DFT results

- monoclinic ordered ZnS0.5Se0.5 in Cm: r2SCAN meta-GGA total energy with respect to the Pm-ordered phase 1.903 meV per atom